Task: estimate the Boltzmann equation in r2SCAN result for double perovskite La2LiO6Ta.
Answer: mean lattice thermal conductivity at 300 K by the Boltzmann equation in r2SCAN 2.12 W/(m K)